DFT results

crystal & symmetry & system & theory & ΔE vs. the undeformed cell [meV atom⁻¹] & average in-plane stress (tensile positive) [GPa] \\
\hline
Hg$_4$CdSe$_2$Te$_3$ & #44 & under biaxial strain of +1% in the (010) plane & SOGGA & 1.311 & 0.702 \\